Crystal	Symmetry	Functional	Result
RhHg2O2	P-3m1	the learned potential PET-MAD, at its own relaxed structure and not DFT's	V_0 (MLIP-relaxed structure) 16.04 Å3/atom; E_f (MLIP energies, MLIP-relaxed geometries) -0.550 eV/atom; ΔE_MLIP vs. competing phases (all phases MLIP-relaxed) 17 meV per atom
SrSeF	Cmce	vdW-DF3-opt2	E_form -2.74 eV/atom
Si: the Si(001) surface with 4 Cl and 2 Si added, structure 59091b	-	DFT-r2SCAN	energy change from the start -1.97 eV
NiP	Cmc2_1	DFT-r2SCAN	net spin moment 0.00 μ_B/atom